- t-HfO2, Ni_i: hybrid DFT (HSE06) (remark: a lower state may be missing; less sure for a partly filled d or f shell; a charge may not be stable; the host's gap may be too narrow; this method missed its lab check) (+3/+4) charge transition level above the VBM 1.44 eV, (+3/+4) charge transition level below the CBM 4.88 eV, (+2/+3) charge transition level above the VBM 1.44 eV, (+2/+3) charge transition level below the CBM 4.87 eV
- wurtzite GaN [P63mc], Ag_Ga, net magnetization 1 μB (q = -1), 0 μB (q = -2), metastable geometry for q = -1: DD-r²SCAN (-2/-1) charge transition level above the VBM 2.09 eV, (-2/-1) charge transition level below the CBM 1.60 eV
- carbon atom replacing selenium in a free-standing 1T-PtSe2 monolayer: r²SCAN+rVV10 (remark: such values missed their lab check) (0/+1) charge transition level above the VBM -0.23 eV, (0/+1) charge transition level below the CBM 1.80 eV, defect level ε(+1/0) with respect to the vacuum level -6.18 eV, (-1/0) charge transition level above the VBM 1.70 eV, (-1/0) charge transition level below the CBM -0.13 eV, defect level ε(0/-1) with respect to the vacuum level -4.25 eV
- Cr on Mo's site beside a vacancy of Se in free-standing monolayer 2H-MoSe2: r²SCAN+rVV10 with spin–orbit coupling (remark: such values missed their lab check) (0/+1) charge transition level above the VBM -0.17 eV, (0/+1) charge transition level below the CBM 1.63 eV, defect level ε(+1/0) with respect to the vacuum level -5.65 eV, (-1/0) charge transition level above the VBM 0.80 eV, (-1/0) charge transition level below the CBM 0.67 eV, defect level ε(0/-1) with respect to the vacuum level -4.68 eV
- bixbyite In2O3, N_i: r²SCAN with HSE06 band edges (remark: a lower state may be missing; the host's gap may be too narrow) (+1/+2) charge transition level above the VBM 1.80 eV, (+1/+2) charge transition level below the CBM 0.80 eV, (0/+1) charge transition level above the VBM 2.22 eV, (0/+1) charge transition level below the CBM 0.39 eV
- N dopant at the O site of amorphous Ga-Zn-O with cation ratio Ga:Zn = 1:5, averaged across sites: hybrid DFT (HSE06) (remark: a learned potential made the glass; not checked against measurements, and a related check on crystals missed) (-1/+1) charge transition level above the VBM 1.43 eV
- W-site Ti in free-standing 2H-WS2 single layer: rev-vdW-DF2 (remark: depends on the cell's size; such values missed their lab check) (0/+1) charge transition level above the VBM -0.25 eV, (0/+1) charge transition level below the CBM 2.11 eV, defect level ε(+1/0) with respect to the vacuum level -6.18 eV
- monoclinic O2Zr, Pd_i: hybrid DFT (HSE06) (remark: a lower state may be missing; less sure for a partly filled d or f shell; a charge may not be stable; the host's gap may be too narrow; this method missed its lab check) (+1/+2) charge transition level above the VBM 3.10 eV, (+1/+2) charge transition level below the CBM 2.17 eV, (0/+1) charge transition level above the VBM 3.13 eV, (0/+1) charge transition level below the CBM 2.14 eV
- wurtzite AlN [P63mc], Si_i: r²SCAN with HSE06 band edges (remark: a lower state may be missing; an unsure finite-size correction; the host's gap may be too narrow) (0/+2) charge transition level above the VBM 3.81 eV, (0/+2) charge transition level below the CBM 1.78 eV
- zinc-blende GaSb [F-43m], interstitial Ta: DD-RSH-CAM (remark: an unsure finite-size correction; a lower state may be missing; spin-orbit coupling matters here, and is left out; less sure for a partly filled d or f shell; this method missed its lab check) (+1/+2) charge transition level above the VBM 0.46 eV, (+1/+2) charge transition level below the CBM 0.55 eV
- excess Sn atom in non-crystalline Si3N4, mean over the most stable site of each cell: r²SCAN+rVV10 on r²SCAN geometries (remark: not checked against measurements; a learned potential made the glass; the guest binds to a flaw of the glass in some cells; a charge between them is left out, as it didn't stay on the guest) (0/+2) charge transition level above the VBM 1.42 eV
- cubic SrTiO3 [Pm-3m], interstitial B: HSE06 + a hydrogenic model with r²SCAN's band mass (remark: a lower state may be missing; the host's gap is unsure; this method missed its lab check) (+2/+3) charge transition level above the VBM 3.33 eV, (+2/+3) charge transition level below the CBM 0.00 eV, (+1/+2) charge transition level above the VBM 3.33 eV, (+1/+2) charge transition level below the CBM 0.00 eV, (0/+1) charge transition level above the VBM 3.33 eV, (0/+1) charge transition level below the CBM 0.00 eV
- single W vacancy in a freestanding 2H-WTe2 monolayer: rev-vdW-DF2 (remark: such values missed their lab check) (0/+1) charge transition level above the VBM 0.09 eV, (0/+1) charge transition level below the CBM 1.00 eV, defect level ε(+1/0) with respect to the vacuum level -4.80 eV, (-1/0) charge transition level above the VBM 0.72 eV, (-1/0) charge transition level below the CBM 0.37 eV, defect level ε(0/-1) with respect to the vacuum level -4.17 eV
- B3 AlAs, C_i: hybrid DFT (HSE06) (remark: a lower state may be missing; this method missed its lab check) (0/+1) charge transition level above the VBM 0.58 eV, (0/+1) charge transition level below the CBM 1.51 eV, (-1/0) charge transition level above the VBM 1.37 eV, (-1/0) charge transition level below the CBM 0.72 eV, (-2/-1) charge transition level above the VBM 1.72 eV, (-2/-1) charge transition level below the CBM 0.37 eV
- romarchite (OSn), Cl_i: DD-RSH-CAM + a hydrogenic model with r²SCAN's band mass (remark: an unsure finite-size correction; a lower state may be missing; the host's gap may be too wide; this method missed its lab check) (0/+1) charge transition level above the VBM 0.49 eV, (0/+1) charge transition level below the CBM 0.01 eV
- tetragonal O3PbTi, Ru_i: DD-RSH-CAM (remark: a lower state may be missing; less sure for a partly filled d or f shell; this method missed its lab check) (+3/+4) charge transition level above the VBM 0.79 eV, (+3/+4) charge transition level below the CBM 3.09 eV, (+2/+3) charge transition level above the VBM 1.43 eV, (+2/+3) charge transition level below the CBM 2.45 eV, (+1/+2) charge transition level above the VBM 1.75 eV, (+1/+2) charge transition level below the CBM 2.13 eV